Calculated properties

## V2Mo2Al3 [R-3m]
r²SCAN results
mean Bader atomic volume of vanadium: 11.8 Å3
mean Bader atomic volume of molybdenum: 21.4 Å3
mean Bader atomic volume of aluminum: 11.6 Å3

## Fe4Ge [No. 2]
r²SCAN results
mean Bader atomic volume of iron: 11.4 Å3
mean Bader atomic volume of germanium: 14.9 Å3

## C6H7ClO3 [No. 62]
r2SCAN+rVV10 results
mean Bader atomic volume of carbon: 9.2 Å3
mean Bader atomic volume of hydrogen: 4.9 Å3
mean Bader atomic volume of oxygen: 15.3 Å3
mean Bader atomic volume of chlorine: 33.4 Å3

## Hg3GaI [No. 1]
r2SCAN+rVV10 results
mean Bader atomic volume of mercury: 27.9 Å3
mean Bader atomic volume of gallium: 18.6 Å3
mean Bader atomic volume of iodine: 38.2 Å3

## CsCaBiI6 [No. 149]
r2SCAN+rVV10 results
mean Bader atomic volume of cesium: 41.6 Å3
mean Bader atomic volume of calcium: 14.7 Å3
mean Bader atomic volume of bismuth: 24.7 Å3
mean Bader atomic volume of iodine: 56.4 Å3

## Zr5Pb3S [No. 193]
r²SCAN results
mean Bader atomic volume of zirconium: 16.9 Å3
mean Bader atomic volume of lead: 30.5 Å3
mean Bader atomic volume of sulfur: 20.1 Å3

## MgAg9In2 [No. 123]
r²SCAN results
mean Bader atomic volume of magnesium: 6.2 Å3
mean Bader atomic volume of silver: 19.3 Å3
mean Bader atomic volume of indium: 18.4 Å3

## La2Rh2Cu [No. 71]
r²SCAN results
mean Bader atomic volume of lanthanum: 21.7 Å3
mean Bader atomic volume of rhodium: 22.6 Å3
mean Bader atomic volume of copper: 17.4 Å3

## CuZr4S8 [No. 216]
r²SCAN results
mean Bader atomic volume of copper: 14.3 Å3
mean Bader atomic volume of zirconium: 12.6 Å3
mean Bader atomic volume of sulfur: 27.3 Å3

## ZnCr5S8 [I-4m2]
r²SCAN results
mean Bader atomic volume of zinc: 13.3 Å3
mean Bader atomic volume of chromium: 10.5 Å3
mean Bader atomic volume of sulfur: 23.3 Å3

## Cs5AtCl4 [No. 87]
r2SCAN+rVV10 results
mean Bader atomic volume of cesium: 40.9 Å3
mean Bader atomic volume of astatine: 63.4 Å3
mean Bader atomic volume of chlorine: 41.5 Å3

## Li2NbO3 [No. 71]
r²SCAN results
mean Bader atomic volume of lithium: 2.8 Å3
mean Bader atomic volume of niobium: 10.0 Å3

## SrCu2AlSi [No. 44]
r²SCAN results
mean Bader atomic volume of strontium: 17.7 Å3
mean Bader atomic volume of copper: 18.7 Å3
mean Bader atomic volume of aluminum: 10.9 Å3
mean Bader atomic volume of silicon: 25.1 Å3

## PbWO3(SeO3) [No. 2]
r²SCAN results
mean Bader atomic volume of lead: 21.0 Å3
mean Bader atomic volume of tungsten: 9.3 Å3
mean Bader atomic volume of selenium: 15.2 Å3
mean Bader atomic volume of oxygen: 14.5 Å3

## La4SiBiTe2 [No. 10]
r2SCAN+rVV10 results
mean Bader atomic volume of lanthanum: 24.6 Å3
mean Bader atomic volume of silicon: 38.9 Å3
mean Bader atomic volume of bismuth: 44.5 Å3
mean Bader atomic volume of tellurium: 44.0 Å3

## AgPb(SeO3)2 [No. 15]
r²SCAN results
mean Bader atomic volume of silver: 18.2 Å3
mean Bader atomic volume of lead: 21.4 Å3
mean Bader atomic volume of selenium: 16.2 Å3
mean Bader atomic volume of oxygen: 15.3 Å3

## La5ZnSi3 [No. 189]
r²SCAN results
mean Bader atomic volume of lanthanum: 24.8 Å3
mean Bader atomic volume of zinc: 23.2 Å3
mean Bader atomic volume of silicon: 33.5 Å3

## CaMgPt2Ga2 [No. 164]
r²SCAN results
mean Bader atomic volume of calcium: 14.1 Å3
mean Bader atomic volume of magnesium: 5.5 Å3
mean Bader atomic volume of platinum: 29.5 Å3
mean Bader atomic volume of gallium: 17.3 Å3

## Fr2HgI4 [No. 11]
r2SCAN+rVV10 results
mean Bader atomic volume of francium: 46.4 Å3
mean Bader atomic volume of mercury: 27.5 Å3
mean Bader atomic volume of iodine: 54.6 Å3

## LaNiPdZn [No. 160]
r²SCAN results
mean Bader atomic volume of lanthanum: 22.6 Å3
mean Bader atomic volume of nickel: 17.1 Å3
mean Bader atomic volume of palladium: 21.7 Å3
mean Bader atomic volume of zinc: 15.7 Å3

## Ag6MgBr8 [No. 225]
r2SCAN+rVV10 results
mean Bader atomic volume of silver: 19.7 Å3
mean Bader atomic volume of magnesium: 6.1 Å3
mean Bader atomic volume of bromine: 30.6 Å3

## KTlZrTe3 [P21/m]
r2SCAN+rVV10 results
mean Bader atomic volume of potassium: 22.4 Å3
mean Bader atomic volume of thallium: 30.9 Å3
mean Bader atomic volume of zirconium: 15.7 Å3
mean Bader atomic volume of tellurium: 44.6 Å3

## Y3Pt4Si4 [Immm]
r²SCAN results
mean Bader atomic volume of yttrium: 14.2 Å3
mean Bader atomic volume of platinum: 22.1 Å3
mean Bader atomic volume of silicon: 15.8 Å3

## Na2Hf2SnTe6 [C2/m]
r2SCAN+rVV10 results
mean Bader atomic volume of sodium: 10.1 Å3
mean Bader atomic volume of hafnium: 15.3 Å3
mean Bader atomic volume of tin: 24.1 Å3
mean Bader atomic volume of tellurium: 44.9 Å3

## Ca3AgIn3Sn2 [No. 189]
r²SCAN results
mean Bader atomic volume of calcium: 15.3 Å3
mean Bader atomic volume of silver: 26.8 Å3
mean Bader atomic volume of indium: 28.4 Å3
mean Bader atomic volume of tin: 38.9 Å3

## TiNiCuGa [No. 216]
r²SCAN results
mean Bader atomic volume of titanium: 9.7 Å3
mean Bader atomic volume of nickel: 14.3 Å3
mean Bader atomic volume of copper: 13.2 Å3
mean Bader atomic volume of gallium: 13.9 Å3

## Cr3P2 [Pnma]
r²SCAN results
mean Bader atomic volume of chromium: 10.8 Å3
mean Bader atomic volume of phosphorus: 18.3 Å3

## MgIn6Bi [No. 12]
r²SCAN results
mean Bader atomic volume of magnesium: 7.8 Å3
mean Bader atomic volume of indium: 30.6 Å3
mean Bader atomic volume of bismuth: 38.1 Å3

## U2Co6Al19 [No. 12]
r²SCAN results
mean Bader atomic volume of uranium: 22.7 Å3
mean Bader atomic volume of cobalt: 29.1 Å3
mean Bader atomic volume of aluminum: 10.0 Å3

## YPt2CuSi2 [No. 164]
r²SCAN results
mean Bader atomic volume of yttrium: 14.9 Å3
mean Bader atomic volume of platinum: 24.1 Å3
mean Bader atomic volume of copper: 11.0 Å3
mean Bader atomic volume of silicon: 12.7 Å3

## Sc2MgIn3 [No. 65]
r²SCAN results
mean Bader atomic volume of scandium: 13.8 Å3
mean Bader atomic volume of magnesium: 8.1 Å3
mean Bader atomic volume of indium: 32.5 Å3

## YCo9Ge4 [No. 140]
r²SCAN results
mean Bader atomic volume of yttrium: 15.2 Å3
mean Bader atomic volume of cobalt: 11.9 Å3
mean Bader atomic volume of germanium: 14.8 Å3